DFT results

Na₄C₄P₃N [Fmm2, #42] / PET-OMat-S (machine-learned potential) / highest zone-centre vibration of the computed cell 2098 cm⁻¹
CaLaY₂In₈ intermetallic [R3m, #160] / MACE-MPA-0 (machine-learned potential) / highest zone-centre vibration of the computed cell 189.5 cm⁻¹ / energy of mixing from CaY3In8 and CaLa3In8 in the R3m structure 7.240 meV/atom
Pb4Sn2S2TeSe3 [Amm2] / MACE-MPA-0 (machine-learned potential) / highest zone-centre vibration of the computed cell 204.0 cm⁻¹
SnGeTa₂O₆ [C2, #5] / MACE-MPA-0 (machine-learned potential) / highest zone-centre vibration of the computed cell 713.4 cm⁻¹
KNa3Nb4O12 [Im-3m] / PBEsol / highest zone-centre vibration of the computed cell 889.0 cm⁻¹
TaScN₂O [Ima2, #46] / MACE-MPA-0 (machine-learned potential) (remark: doubtful) / highest zone-centre vibration of the computed cell 900.6 cm⁻¹
V₄ZrHf₃C₆N₂ [Pm, #6] / PBEsol / highest zone-centre vibration of the computed cell 699.8 cm⁻¹
PdPt₃Cu₄ intermetallic [Im3̄m, #229] / EAM (force field) / highest zone-centre vibration of the computed cell 260.9 cm⁻¹ / energy of mixing from PdCu and PtCu in the Pm-3m structure 24.73 meV/atom
Zn2Se3O [Pn-3m] / MACE-MPA-0 (machine-learned potential) / highest zone-centre vibration of the computed cell 205.1 cm⁻¹
Ag₃AuIn₈ intermetallic [P422, #89] / HSE06 / highest zone-centre vibration of the computed cell 156.6 cm⁻¹ / energy of mixing from AgIn2 and AuIn2 in the I4/mcm structure -3.941 meV/atom
BaSr₂Nb₂O₈ (barium strontium niobium oxide) [R3m, #160] / SevenNet-l3i5+D3(BJ) (machine-learned potential) / highest zone-centre vibration of the computed cell 880.5 cm⁻¹
ordered Si₀.₃₇₅Ge₀.₆₂₅ [Amm2, #38] / Tersoff (force field) / highest zone-centre vibration of the computed cell 481.4 cm⁻¹ / energy of mixing from Si and Ge in the I4/mmm structure 7.498 meV/atom
AlScGeSe [I4̄m2, #119] / SevenNet-0 (machine-learned potential) / highest zone-centre vibration of the computed cell 302.3 cm⁻¹
CsRbPdH₂ (cesium rubidium palladium hydride) [Cmcm, #63] / MACE-MPA-0 (machine-learned potential) / highest zone-centre vibration of the computed cell 1652 cm⁻¹ / energy of mixing from Cs2PdH2 and Rb2PdH2 in the I4/mmm structure 4.789 meV/atom
TiCuAgF₈ (titanium copper silver fluoride) [P3m1, #156] / SevenNet-0 (machine-learned potential) / highest zone-centre vibration of the computed cell 617.0 cm⁻¹
Sn₃GaAl₂Ag₂Ba₂ [C2, #5] / SevenNet-l3i5 (machine-learned potential) / highest zone-centre vibration of the computed cell 186.2 cm⁻¹ / energy of mixing from BaAgAlGa2 and BaAgAlSn2 in the Imm2 structure -0.618 meV/atom